Relaxed structures from a DFT study of these cases:
- W on Zn's site with added H near the interface of amorphous Al2O3 on amorphous InGaZn4O7
- W on Zn's site near the interface of amorphous Al2O3 on amorphous InGaZn4O7

They can include metastable forms and reference structures, such as a clean host or a free molecule. Learned potentials proposed many of the starting structures, and made any amorphous part.

A periodic cell (Al52Ga11HIn11O155WZn43, charge +4, net moment 1 μB), relaxed in r2SCAN:
274
Lattice="11 0 0 0 11 0 0 0 25.5228" pbc="T T T"
O 2.143 0.277 -0.002
Al 3.58 1.312 0.003
Zn 3.603 4.314 0.022
Zn 0.53 1.337 0.098
Zn 2.427 6.79 0.116
O 8.392 7.698 0.132
O 5.561 3.929 0.156
Al 10.637 4.596 0.346
Zn 5.054 8.611 0.345
Ga 6.602 0.496 0.473
In 7.43 5.743 0.594
O 6.928 9.719 0.586
O 3.157 8.739 0.699
Zn 8.61 2.288 1.372
O 3.009 5.54 1.405
O 5.972 7.165 1.406
O 3.959 1.869 1.659
O 10.42 1.533 1.774
O 7.742 3.955 2.049
O 6.838 1.359 2.094
O 10.8 4.421 2.149
In 7.67 8.425 2.091
In 5.694 3.175 2.256
Zn 4.479 6.419 2.355
Zn 1.385 5.532 2.503
Zn 2.458 8.89 2.491
O 8.636 6.577 2.607
Zn 10.669 10.817 2.582
O 1.103 7.463 2.825
O 9.522 9.312 2.914
O 1.698 10.648 2.912
Ga 3.084 0.942 2.983
Zn 0.33 2.694 3.162
Zn 10.265 7.479 3.28
O 4.911 4.825 3.366
In 8.944 4.739 3.612
O 3.862 7.849 3.558
O 6.952 9.542 3.705
Zn 6.38 0.56 3.783
O 4.413 10.93 3.812
O 2.161 2.323 3.861
Zn 5.203 8.976 4.327
O 5.384 2.424 4.486
O 1.946 5.29 4.458
Zn 2.32 7.193 4.545
Ga 8.724 10.01 4.571
O 10.355 0.18 4.687
O 10.201 3.301 4.745
In 3.465 3.78 4.722
Zn 5.793 5.783 4.843
Zn 1.153 10.571 4.84
O 10.032 6.335 5.046
O 7.78 0.502 5.216
O 7.613 4.975 5.288
O 1.612 8.746 5.458
Zn 4.436 0.705 5.595
O 6.495 7.419 5.564
Zn 9.52 1.64 5.821
In 0.391 4.755 5.811
O 9.069 8.681 5.819
Ga 8.277 6.826 5.898
O 4.723 4.689 6.116
O 2.505 0.208 6.18
In 6.467 3.265 6.199
O 4.516 9.545 6.182
In 10.895 8.063 6.555
O 1.937 3.54 6.73
Zn 1.573 1.647 7.033
Zn 7.176 0.35 7.098
O 5.399 1.396 7.085
Zn 6.028 8.479 7.11
W 2.865 9.434 7.14
O 8.085 2.2 7.212
O 3.108 7.654 7.25
O 0.504 6.226 7.422
O 10.761 1.429 7.605
O 8.642 6.887 7.762
O 1.041 9.472 7.8
Zn 4.753 5.196 7.963
O 7.026 9.742 8.119
O 6.364 4.198 8.22
H 4.403 7.442 8.404
Zn 2.064 6.563 8.492
O 5.317 7.115 8.506
Zn 4.316 1.194 8.65
Ga 2.13 3.705 8.617
Zn 9.911 2.8 8.669
O 3.539 10.163 8.663
Zn 0.226 10.95 8.835
Zn 7.11 2.555 8.945
Zn 7.518 5.61 8.867
O 2.605 1.972 9.008
Zn 10.282 5.717 8.972
O 3.229 5.079 9.135
In 8.428 8.594 9.2
O 0.525 4.05 9.42
O 8.92 4.361 9.351
O 9.665 10.176 9.726
O 5.775 1.444 9.967
O 2.384 7.581 10.029
O 8.657 2.029 10.137
O 10.408 7.175 10.246
O 7.542 7.038 10.308
Zn 5.636 7.295 10.498
O 1.251 10.981 10.506
Ga 8.637 0.347 10.814
In 2.782 9.498 10.778
Zn 5.593 10.519 10.779
Ga 8.502 3.665 11.2
Zn 3.445 5.226 11.24
Ga 0.992 7.234 11.184
O 4.737 8.809 11.238
O 7.361 10.118 11.212
In 2.239 1.701 11.3
O 6.669 3.967 11.287
Ga 5.439 2.598 11.384
Zn 0.422 4.381 11.408
O 3.75 3.294 11.472
O 3.866 0.221 11.561
Zn 10.796 9.996 11.61
Zn 8.933 6.932 11.754
O 9.625 4.987 11.868
O 4.982 6.146 11.97
O 0.526 2.613 12.089
O 1.68 5.747 12.104
O 1.191 8.781 12.142
O 9.628 0.332 12.353
O 9.429 8.596 12.673
Zn 6.482 5.273 12.818
O 8.392 2.639 12.893
Zn 4.762 7.812 13.048
O 5.599 1.663 13.108
Zn 7.893 9.685 13.091
Ga 10.103 1.963 13.194
Al 4.149 0.51 13.297
O 2.871 1.633 13.499
O 7.989 6.251 13.599
Zn 9.68 5.32 13.848
Zn 10.949 8.514 13.845
Zn 4.193 3.242 13.922
O 3.032 7.524 13.895
Al 2.032 6.056 14.09
O 6.349 8.401 14.066
Ga 7.07 2.401 14.158
Zn 1.432 2.723 14.218
O 2.63 4.377 14.225
O 0.258 6.614 14.314
O 4.198 10.046 14.296
O 10.436 3.703 14.432
O 6.138 4.04 14.36
O 0.141 1.238 14.465
O 7.172 10.732 14.564
O 1.212 9.632 14.832
Al 7.58 7.388 14.94
Al 2.84 8.947 14.93
Al 5.775 9.797 15.251
Al 0.315 10.972 15.586
O 7.783 1.906 15.775
O 9.081 7.808 15.781
O 4.176 2.835 15.865
O 9.658 10.384 15.937
Al 8.1 0.191 15.99
Al 6.031 4.892 15.998
O 4.367 5.441 16.031
O 1.928 5.998 16.048
Al 2.964 4.236 16.148
O 6.726 6.495 16.147
Al 0.276 6.658 16.15
Al 10.679 3.717 16.158
O 1.4 3.188 16.28
O 5.276 0.118 16.543
O 3.214 8.465 16.555
O 10.161 5.392 16.66
O 6.487 8.96 16.669
O 7.436 4.213 16.941
Al 9.718 8.931 16.966
O 0.835 0.481 17.104
Al 4.712 1.715 17.074
O 0.342 8.187 17.073
O 9.769 2.837 17.306
Al 3.459 6.334 17.381
Al 7.885 2.527 17.541
Al 1.534 1.944 17.593
Al 8.621 5.345 17.616
O 7.698 0.109 17.734
Al 6.386 7.475 17.756
Al 1.967 8.64 17.807
O 3.056 4.582 17.936
O 3.207 1.498 17.984
Al 6.072 10.259 17.97
O 6.035 2.432 18.085
O 4.992 6.52 18.369
O 7.755 6.597 18.518
O 2.398 7.141 18.576
O 9.422 9.433 18.648
O 2.23 10 18.852
O 1.01 2.901 18.971
O 5.897 8.81 19.02
Al 8.901 0.161 19.245
O 8.663 1.935 19.171
Al 10.119 3.053 19.168
O 9.148 4.585 19.164
O 5.092 0.165 19.304
Al 3.319 0.318 19.278
Al 2.448 4.125 19.506
Al 5.674 3.088 19.678
O 6.4 4.68 20.029
O 1.079 5.276 20.041
Al 5.13 5.914 20.024
Al 9.955 8.507 20.043
O 3.888 3.064 20.131
O 0.682 8.394 20.125
O 10.636 0.26 20.241
Al 8.101 5.634 20.163
Al 1.967 6.937 20.287
Al 1.149 10.133 20.389
O 9.254 7.015 20.463
Al 4.981 8.631 20.528
O 7.721 10.749 20.548
O 3.519 5.553 20.612
O 2.405 0.419 20.79
Al 6.086 0.331 20.851
O 3.255 8.317 20.936
O 10.463 3.033 21.006
O 5.902 2.062 21.116
O 5.796 7.141 21.139
Al 0.5 4.39 21.421
O 5.242 9.972 21.628
Al 10.709 1.412 21.677
O 9.519 9.184 21.659
Al 4.276 2.591 21.839
O 8.315 5.558 22.032
O 2.1 3.795 22.065
O 1.764 6.625 22.109
Al 8.964 7.3 22.183
Al 8.342 10.445 22.221
O 0.915 10.071 22.339
O 9.204 1.073 22.526
Al 3.235 5.325 22.474
Al 2.316 0.31 22.567
Al 2.909 8.07 22.693
O 3.936 1.129 22.775
O 4.659 4.058 22.811
O 7.555 7.977 22.938
O 6.787 0.307 22.977
O 1.031 1.598 22.968
O 10.74 4.863 22.977
Al 5.911 7.214 23.019
O 4.145 6.832 23.138
Al 8.921 4.577 23.323
O 10.35 7.5 23.346
Al 10.556 9.358 23.306
O 7.534 3.366 23.381
Al 5.016 10.551 23.354
Al 7.867 1.64 23.522
O 3.206 9.83 23.467
Al 0.772 6.351 23.631
Al 1.605 3.26 23.761
Al 6.019 4.211 23.936
O 8.896 9.919 23.908
O 2.258 5.124 24.117
O 6.475 5.882 24.141
O 5.696 8.859 24.072
O 1.859 7.861 24.171
Al 7.585 8.886 24.515
O 2.978 2.714 24.748
Al 2.058 9.538 24.968
O 5.007 0.383 25.069
O 0.36 3.192 25.094
O 9.041 4.769 25.113
O 0.232 9.538 25.061
O 7.979 1.462 25.255
O 0.345 6.195 25.52
Zn 10.291 7.854 25.509

A periodic cell (Al52Ga11HIn11O155WZn43, charge +5), relaxed in r2SCAN:
274
Lattice="11 0 0 0 11 0 0 0 25.5228" pbc="T T T"
O 2.131 0.286 0.006
Al 3.576 1.314 0.002
Zn 0.535 1.38 0.037
O 0.317 6.201 0.011
Zn 10.277 7.867 0.015
O 5.566 3.978 0.14
Zn 3.575 4.332 0.051
Zn 2.42 6.788 0.087
O 8.372 7.614 0.218
Al 10.58 4.617 0.339
Zn 5.028 8.641 0.34
Ga 6.611 0.487 0.493
In 7.264 5.672 0.476
O 6.914 9.7 0.582
O 3.135 8.741 0.717
Zn 8.593 2.336 1.351
O 2.928 5.557 1.421
O 5.943 7.145 1.395
O 10.422 1.614 1.735
O 3.951 1.865 1.664
O 7.732 4.053 2.027
O 6.852 1.386 2.1
In 7.64 8.41 2.098
O 10.685 4.475 2.16
In 5.686 3.19 2.258
Zn 4.411 6.455 2.336
Zn 10.686 10.848 2.402
Zn 1.271 5.592 2.487
Zn 2.418 8.902 2.502
O 9.472 9.442 2.736
O 1.016 7.51 2.878
O 1.65 10.655 2.92
Ga 3.054 0.942 2.979
Zn 0.29 2.678 3.199
O 4.85 4.852 3.306
O 8.475 6.813 3.3
In 8.956 4.708 3.631
Zn 10.276 7.763 3.581
O 3.801 7.858 3.575
O 6.905 9.608 3.639
Zn 6.278 0.625 3.812
O 4.35 10.91 3.828
O 2.134 2.323 3.852
Zn 5.227 8.922 4.317
O 5.38 2.475 4.365
O 1.872 5.255 4.441
Ga 8.684 10.152 4.423
Zn 2.263 7.139 4.529
O 10.27 0.306 4.601
In 3.438 3.789 4.649
O 10.197 3.309 4.769
Zn 5.734 5.758 4.817
Zn 1.005 10.613 4.834
O 7.695 0.498 5.239
O 7.531 4.957 5.233
O 10.071 6.242 5.246
Ga 8.213 6.944 5.276
O 9.258 8.632 5.346
O 6.41 7.476 5.454
O 1.479 8.707 5.452
Zn 4.255 0.493 5.654
Zn 9.476 1.666 5.875
In 0.388 4.736 5.894
O 4.654 4.706 6.062
O 2.35 0.094 6.184
In 6.353 3.19 6.162
O 4.395 9.426 6.182
O 1.88 3.526 6.778
O 5.281 1.333 6.939
In 10.574 7.905 6.858
W 2.692 9.145 6.915
Zn 7.041 0.385 7.121
O 3.065 7.409 7.059
Zn 1.698 1.6 7.16
O 8.024 2.185 7.185
Zn 6.025 8.293 7.184
O 10.807 1.447 7.606
O 0.517 6.142 7.575
O 8.739 7.531 7.8
Zn 4.745 5.282 7.918
O 1.016 9.288 7.884
O 5.809 3.683 8.239
O 6.661 9.825 8.194
O 5.819 6.794 8.435
H 4.448 10.06 8.447
Zn 4.655 2.065 8.617
Ga 2.104 3.757 8.643
Zn 2.099 6.609 8.572
O 3.489 9.926 8.573
Zn 10.052 2.862 8.697
Zn 7.649 6.059 8.704
O 8.811 4.539 8.798
Zn 0.273 10.918 8.787
Zn 7.412 2.982 8.936
O 2.742 2.054 8.98
O 3.226 5.092 9.159
Zn 10.328 5.686 9.184
In 8.186 8.921 9.378
O 0.505 3.992 9.522
O 9.643 10.363 9.673
O 5.934 1.474 10.016
O 2.522 7.556 10.113
O 8.814 2.265 10.201
O 1.316 0.005 10.438
O 10.563 7.127 10.397
O 7.616 7.21 10.418
Zn 5.616 7.254 10.356
In 2.863 9.525 10.728
Zn 5.652 10.612 10.695
Ga 8.723 0.537 10.835
O 4.864 8.859 11.124
Zn 3.518 5.227 11.229
O 7.454 10.258 11.192
In 2.316 1.702 11.283
O 6.712 4.009 11.335
Ga 1.139 7.252 11.292
Ga 5.518 2.595 11.41
O 3.824 3.295 11.488
Ga 8.484 3.625 11.484
Zn 0.5 4.376 11.533
O 3.907 0.225 11.565
Zn 10.864 10.038 11.58
O 9.65 4.964 11.793
Zn 9.014 7.02 11.767
O 5.026 6.203 11.933
O 0.631 2.605 12.163
O 1.771 5.728 12.165
O 1.288 8.86 12.153
O 9.748 0.411 12.331
O 9.509 8.695 12.678
Zn 6.49 5.357 12.842
O 8.41 2.557 13.013
Zn 4.818 7.893 12.968
O 5.636 1.663 13.137
Zn 7.936 9.731 13.085
Al 4.194 0.502 13.298
Ga 10.185 1.981 13.271
O 2.929 1.627 13.513
O 8.058 6.285 13.58
Zn 9.745 5.381 13.845
Zn 0.025 8.579 13.845
Zn 4.228 3.249 13.925
O 3.102 7.536 13.886
O 6.422 8.438 14.033
Al 2.102 6.066 14.118
Ga 7.045 2.383 14.245
Zn 1.515 2.7 14.252
O 2.671 4.375 14.259
O 0.305 6.655 14.289
O 4.253 10.035 14.29
O 10.456 3.732 14.411
O 6.171 4.066 14.357
O 0.182 1.265 14.564
O 7.22 10.772 14.572
Al 7.622 7.409 14.935
Al 2.898 8.944 14.941
O 1.276 9.657 14.875
Al 5.827 9.814 15.242
Al 0.349 10.969 15.65
O 7.791 1.91 15.839
O 9.122 7.802 15.793
O 4.233 2.855 15.882
Al 8.129 0.196 16.028
Al 6.042 4.911 16
O 4.38 5.463 16.033
O 1.941 6.028 16.044
O 9.683 10.383 15.958
Al 10.704 3.728 16.148
O 6.741 6.514 16.121
Al 0.285 6.689 16.134
Al 3.002 4.24 16.165
O 1.426 3.197 16.293
O 5.302 0.127 16.54
O 10.181 5.406 16.636
O 3.249 8.447 16.57
O 6.517 8.967 16.659
O 7.442 4.235 16.948
Al 9.733 8.931 16.988
Al 4.738 1.72 17.091
O 0.364 8.206 17.078
O 0.823 0.489 17.179
O 9.787 2.87 17.308
Al 3.467 6.366 17.372
Al 1.543 1.96 17.613
Al 7.898 2.563 17.57
Al 8.646 5.358 17.607
Al 6.398 7.482 17.746
O 7.71 0.086 17.763
Al 1.986 8.649 17.812
O 3.068 4.605 17.939
O 3.219 1.503 17.98
Al 6.081 10.259 17.969
O 6.053 2.439 18.113
O 5.004 6.529 18.361
O 7.77 6.607 18.506
O 2.404 7.151 18.585
O 9.434 9.434 18.667
O 2.245 10.001 18.868
O 1.022 2.919 18.988
O 5.893 8.815 19.011
O 8.686 1.938 19.17
Al 10.133 3.063 19.17
O 9.155 4.593 19.161
O 5.093 0.167 19.302
Al 8.908 0.162 19.259
Al 3.32 0.331 19.285
Al 2.448 4.15 19.503
Al 5.666 3.101 19.694
O 6.395 4.694 20.037
O 1.072 5.289 20.044
Al 5.124 5.929 20.016
O 3.874 3.07 20.125
O 0.68 8.403 20.146
Al 9.954 8.515 20.066
Al 8.1 5.641 20.152
O 10.638 0.259 20.265
Al 1.955 6.95 20.289
Al 1.153 10.139 20.396
O 9.246 7.023 20.472
Al 4.964 8.651 20.516
O 3.512 5.564 20.611
O 7.725 10.76 20.567
Al 6.085 0.335 20.844
O 2.406 0.429 20.806
O 3.242 8.333 20.942
O 10.455 3.033 21.019
O 5.877 2.061 21.127
O 5.782 7.162 21.132
Al 0.492 4.395 21.418
O 5.235 9.983 21.629
Al 10.702 1.413 21.694
O 9.508 9.182 21.685
Al 4.236 2.58 21.827
O 8.309 5.55 22.02
O 2.087 3.802 22.07
O 1.748 6.633 22.113
Al 8.955 7.291 22.193
Al 8.331 10.44 22.245
O 0.909 10.074 22.366
Al 3.217 5.339 22.465
Al 2.306 0.313 22.587
O 9.207 1.06 22.558
Al 2.888 8.084 22.693
O 3.92 1.137 22.806
O 4.616 4.048 22.79
O 6.781 0.301 22.995
O 1.02 1.605 23.003
O 10.73 4.87 22.977
Al 5.881 7.232 22.994
O 7.551 7.945 22.976
O 4.119 6.844 23.136
Al 8.914 4.56 23.297
Al 10.543 9.357 23.325
O 7.514 3.354 23.359
O 10.329 7.502 23.371
Al 5.013 10.556 23.36
Al 7.856 1.634 23.529
O 3.201 9.834 23.484
Al 0.75 6.359 23.632
Al 1.602 3.29 23.769
Al 5.986 4.185 23.87
O 8.879 9.893 23.943
O 2.248 5.141 24.123
O 6.42 5.86 24.062
O 5.685 8.853 24.072
O 1.834 7.876 24.173
Al 7.574 8.851 24.543
O 2.966 2.732 24.774
Al 2.043 9.545 24.977
O 5.008 0.379 25.088
O 0.349 3.238 25.096
O 8.99 4.767 25.09
O 0.215 9.545 25.095
O 7.968 1.472 25.262

A periodic cell (Al52Ga11HIn11O155WZn43, charge +5), relaxed in HSE06:
274
Lattice="11 0 0 0 11 0 0 0 25.5228" pbc="T T T"
O 2.147 0.267 0.003
Zn 3.612 4.299 0.012
Zn 2.46 6.773 0.046
Zn 0.537 1.341 0.059
O 8.394 7.696 0.143
O 5.577 3.939 0.152
Al 10.641 4.608 0.326
Zn 5.06 8.627 0.328
Ga 6.614 0.494 0.449
In 7.421 5.754 0.555
O 6.93 9.718 0.58
O 3.154 8.727 0.671
Zn 8.621 2.3 1.339
O 3.014 5.55 1.383
O 5.989 7.166 1.39
O 3.972 1.866 1.642
O 10.438 1.557 1.77
O 7.765 3.972 2.046
O 6.845 1.37 2.068
O 10.802 4.445 2.137
In 7.671 8.429 2.082
In 5.723 3.18 2.225
Zn 4.48 6.434 2.321
Zn 2.436 8.897 2.444
Zn 1.38 5.575 2.456
Zn 10.665 10.848 2.585
O 8.635 6.614 2.674
O 1.086 7.483 2.838
O 9.509 9.347 2.903
O 1.705 10.66 2.925
Ga 3.088 0.955 2.962
Zn 0.341 2.726 3.147
O 4.942 4.839 3.326
Zn 10.253 7.521 3.308
O 3.856 7.861 3.527
In 8.954 4.757 3.604
O 6.941 9.536 3.69
Zn 6.384 0.578 3.76
O 2.193 2.357 3.834
O 4.415 10.963 3.815
Zn 5.175 9.01 4.29
O 1.967 5.293 4.436
O 5.404 2.457 4.453
Zn 2.321 7.21 4.514
In 3.508 3.807 4.63
Ga 8.717 10.013 4.557
O 10.347 0.194 4.694
O 10.222 3.336 4.746
Zn 5.82 5.77 4.829
Zn 1.133 10.543 4.837
O 10.059 6.312 5.077
O 7.772 0.489 5.2
O 7.631 4.972 5.279
O 1.575 8.718 5.47
Zn 4.391 0.679 5.603
O 6.507 7.401 5.57
Zn 9.51 1.642 5.842
In 0.427 4.774 5.783
O 9.109 8.653 5.756
Ga 8.282 6.826 5.891
O 4.707 4.674 6.084
O 2.459 0.195 6.19
In 6.444 3.263 6.187
O 4.461 9.527 6.164
In 10.88 8.019 6.57
O 1.85 3.552 6.761
Zn 7.133 0.366 7.073
O 5.355 1.409 7.058
Zn 1.558 1.645 7.069
Zn 5.984 8.464 7.09
W 2.829 9.426 7.141
O 8.033 2.196 7.177
O 3.088 7.663 7.265
O 0.497 6.202 7.433
O 10.74 1.425 7.639
O 8.667 6.937 7.752
O 1.002 9.44 7.783
Zn 4.745 5.203 7.936
O 7.011 9.736 8.062
O 6.372 4.232 8.184
H 4.388 7.443 8.423
Zn 2.054 6.57 8.515
O 5.3 7.117 8.505
Ga 2.116 3.71 8.63
O 3.496 10.149 8.642
Zn 4.321 1.232 8.66
Zn 9.988 2.789 8.778
Zn 7.546 5.629 8.848
Zn 0.212 10.914 8.849
Zn 7.146 2.611 8.944
O 2.586 1.969 8.963
Zn 10.293 5.708 9.024
O 3.222 5.077 9.11
In 8.362 8.632 9.197
O 8.913 4.351 9.351
O 0.527 4.046 9.463
O 9.637 10.161 9.72
O 5.784 1.459 9.953
O 2.379 7.591 10.044
O 8.659 2.031 10.154
O 7.545 7.061 10.289
O 10.445 7.141 10.295
Zn 5.628 7.292 10.505
O 1.258 10.975 10.508
Ga 8.644 0.347 10.825
In 2.777 9.495 10.802
Zn 5.586 10.53 10.807
Ga 8.491 3.654 11.234
Ga 1.021 7.231 11.228
O 4.731 8.813 11.237
O 7.358 10.129 11.206
In 2.232 1.686 11.322
O 6.664 3.949 11.303
Zn 3.455 5.199 11.266
Ga 5.428 2.586 11.388
O 3.732 3.261 11.394
Zn 0.421 4.383 11.473
O 3.86 0.22 11.574
Zn 10.793 9.975 11.63
Zn 8.941 6.935 11.755
O 9.61 4.973 11.885
O 4.989 6.143 11.973
O 0.523 2.595 12.083
O 1.7 5.736 12.123
O 1.206 8.787 12.163
O 9.641 0.335 12.345
O 9.437 8.602 12.676
Zn 6.481 5.264 12.842
O 8.398 2.623 12.914
O 5.594 1.667 13.111
Zn 4.754 7.812 13.058
Zn 7.885 9.675 13.098
Ga 10.114 1.954 13.208
Al 4.148 0.512 13.311
O 2.886 1.65 13.498
O 7.988 6.257 13.605
Zn 9.676 5.319 13.877
O 3.033 7.523 13.916
Zn 10.928 8.501 13.89
Zn 4.21 3.225 13.989
Al 2.049 6.051 14.13
O 6.35 8.403 14.069
Ga 7.075 2.39 14.177
O 2.647 4.372 14.244
Zn 1.444 2.712 14.257
O 0.271 6.603 14.333
O 4.194 10.049 14.307
O 10.448 3.696 14.442
O 6.141 4.028 14.379
O 0.156 1.226 14.466
O 7.171 10.732 14.572
Al 2.831 8.947 14.948
O 1.204 9.63 14.853
Al 7.574 7.391 14.951
Al 5.775 9.797 15.26
Al 0.314 10.975 15.605
O 7.781 1.894 15.792
O 9.081 7.826 15.767
O 4.18 2.828 15.908
Al 8.09 0.179 16.008
Al 6.034 4.887 16.019
O 4.371 5.434 16.049
O 9.657 10.389 15.95
O 1.935 5.989 16.064
Al 10.685 3.719 16.168
Al 2.972 4.232 16.176
O 6.728 6.488 16.152
Al 0.288 6.647 16.168
O 1.405 3.19 16.296
O 5.284 0.113 16.552
O 3.204 8.46 16.566
O 10.155 5.394 16.657
O 6.485 8.95 16.67
O 7.436 4.205 16.948
Al 9.718 8.929 16.969
O 0.833 0.496 17.113
Al 4.721 1.702 17.109
O 0.336 8.176 17.081
O 9.768 2.855 17.314
Al 3.464 6.33 17.396
Al 1.539 1.948 17.61
Al 7.891 2.525 17.552
Al 8.625 5.325 17.627
O 7.697 0.09 17.747
Al 6.391 7.467 17.763
Al 1.96 8.63 17.817
O 3.207 1.49 18
O 3.062 4.583 17.952
Al 6.076 10.246 17.974
O 6.045 2.427 18.107
O 4.995 6.521 18.377
O 7.758 6.582 18.517
O 2.394 7.133 18.581
O 9.429 9.428 18.65
O 2.219 9.993 18.856
O 1.012 2.906 18.981
O 5.905 8.802 19.022
Al 8.905 0.151 19.248
O 8.678 1.921 19.162
Al 10.123 3.047 19.174
O 9.149 4.577 19.176
O 5.088 0.151 19.3
Al 3.315 0.301 19.281
Al 2.453 4.125 19.517
Al 5.674 3.091 19.691
O 6.399 4.682 20.039
O 1.086 5.27 20.049
Al 5.132 5.915 20.029
Al 9.958 8.505 20.045
O 3.891 3.07 20.14
O 0.684 8.389 20.132
O 10.635 0.251 20.243
Al 8.101 5.633 20.163
Al 1.971 6.93 20.289
Al 1.145 10.129 20.39
O 9.242 7.021 20.46
Al 4.986 8.63 20.525
O 3.523 5.552 20.618
O 7.722 10.75 20.55
Al 6.087 0.328 20.84
O 2.403 0.412 20.788
O 3.262 8.312 20.931
O 10.468 3.021 21.012
O 5.895 2.055 21.119
O 5.794 7.143 21.143
Al 0.505 4.377 21.419
O 5.244 9.974 21.622
Al 10.715 1.399 21.675
O 9.517 9.18 21.66
Al 4.272 2.587 21.84
O 8.324 5.557 22.029
O 2.104 3.791 22.067
O 1.772 6.617 22.104
Al 8.961 7.3 22.177
Al 8.343 10.445 22.22
O 0.91 10.081 22.334
O 9.211 1.065 22.527
Al 3.235 5.324 22.468
Al 2.315 0.309 22.561
Al 2.913 8.067 22.679
O 3.93 1.129 22.781
O 4.656 4.048 22.819
O 7.557 7.964 22.946
O 6.791 0.305 22.977
O 1.031 1.595 22.974
O 10.746 4.858 22.975
Al 5.909 7.216 23.012
O 4.144 6.831 23.145
Al 8.929 4.578 23.314
O 10.349 7.497 23.336
Al 10.556 9.357 23.291
Al 5.018 10.553 23.342
O 7.544 3.366 23.378
Al 7.871 1.639 23.506
O 3.206 9.831 23.456
Al 0.77 6.35 23.612
Al 1.605 3.263 23.755
Al 6.027 4.207 23.922
O 8.896 9.91 23.904
O 2.265 5.126 24.113
O 6.47 5.878 24.131
O 1.849 7.87 24.142
O 5.702 8.861 24.06
Al 7.586 8.881 24.508
O 2.961 2.707 24.757
Al 2.055 9.536 24.941
O 0.233 9.542 25.043
O 5.013 0.378 25.062
O 0.357 3.2 25.086
O 9.039 4.777 25.107
O 7.985 1.464 25.239
Al 3.582 1.3 25.506
O 0.352 6.199 25.509
Zn 10.293 7.855 25.469
